First-principles data

copper ditelluride (#58) by r2SCAN+rVV10 → volume 25 Å³ per atom
Sr2Ag4In5 (Fmmm) by r2SCAN → mean Bader charge (Sr) 1.41 e, mean Bader charge (Ag) -0.56 e, mean Bader charge (In) -0.12 e
BiAc2Na3S6 (#12) by r2SCAN+rVV10 → energy above hull 5 meV/atom, cohesive energy 4.37 eV/atom, density 4.96 g/cm³, formation energy with spin-orbit coupling -1.668 eV/atom
NpTl5O6 (#12) by r2SCAN → electrons per atom (filled shells, Np 5f) 3.5, band centre from the valence band top (filled shells, Np 5f) -2.04 eV, electrons per atom (filled shells, O 2p) 4.6, band centre from the valence band top (filled shells, O 2p) -2.26 eV
LaNi2RuGa4 (R-3m) by r2SCAN → states at the Fermi level per eV per atom of its element (La 5d) 0.67, states at the Fermi level per eV per atom of its element (La 4f) 0.15, states at the Fermi level per eV per atom of its element (Ni 3d) 0.49, states at the Fermi level per eV per atom of its element (Ru 4d) 0.69, states at the Fermi level per eV per atom of its element (Ga 4s) 0.036, states at the Fermi level per eV per atom of its element (Ga 4p) 0.25
Co3CrSc2 (#194) by r2SCAN → calculated band gap 0.0 eV
La3CoAl3Sn2 (P-62m) by r2SCAN → energy of formation -0.6 eV per atom
Ca4Ce3PuN8 (R-3m) by r2SCAN shifted to the HSE06 gap → calculated onset above band gap 0.05 eV, onset of direct absorption at 10 per μm 2.34 eV, direct absorption at 589 nm 8.0 per μm, efficiency of an ideal solar cell 0.5 μm thick by direct absorption 25.6 %